crystal	space group	measured	theory	remark	result
alpha-FeO(OH)	-	formation enthalpy -558.98 kJ/mol (goethite, 298 K)	r2SCAN+rVV10	-	ΔHf -1.48 eV atom⁻¹
Cd3MnTe4	Pmn21	-	HSE	-	max. atomic moment 4.52 μB; Js 0.00 T
TmMgCu4	F-43m	-	r²SCAN	-	crystal density 8.26 g/cm³; energy above the convex hull of competing phases -37 meV atom⁻¹; density of states at the Fermi level 0.41 per eV per atom
TlTbTe4	P4/nbm	-	HSE	4f levels left out	calculated Eg 0.52 eV
CaCN2	Cmc2_1	-	r²SCAN	-	calculated Eg 1.89 eV
CsZnCoF6	Imma	-	r2SCAN+U	-	max. atomic moment 3.13 μB; Js 0.00 T; energy of the lowest non-ferromagnetic order relative to the ferromagnetic state -30 meV per magnetic atom
Ti3SeBr7	P3m1	-	r2SCAN+rVV10	-	volume 25.9 Å³ per atom
Fe7O10	Cm	-	r2SCAN+U	-	crystal density 4.92 g/cm³; energy above the convex hull of competing phases 88 meV atom⁻¹
YMn2GeC	Cmcm	-	r²SCAN	-	max. atomic moment 2.50 μB; Js 0.00 T; absolute value of the spin polarization at EF 0.0 %; energy of the lowest non-ferromagnetic order relative to the ferromagnetic state -86 meV per magnetic atom
ZrGeTe4	Cmc2_1	-	HSE	-	calculated smallest direct band-gap energy Eg,dir 0.86 eV
K3FeCl5	C2/c	-	r2SCAN+U+rVV10	the magnetic order is undecided	magnetic moment per atom 0.44 μ_B/atom
SiNHCl7	P1	-	r2SCAN+rVV10	-	volume 26.0 Å³ per atom
VMoO5	Cc	-	r²SCAN	-	ΔHf -2.27 eV atom⁻¹
Bi2MgPtO6	P2_1/c	-	r²SCAN	-	magnetic moment per atom 0.00 μ_B/atom
NpHg	P4/mmm	-	GGA-PBE	-	calculated Eg 0.00 eV
TiVF6	P312	-	r2SCAN+U	-	energy of antiparallel relative to parallel spins with identical cell and atomic positions 16.0 meV per magnetic atom; change in ferromagnetic stabilization energy per 1% increase in volume -0.65 meV per magnetic atom; volume change on going from antiparallel to parallel spin order -0.18 %; local moment size ratio mFM/m_AFM 1.09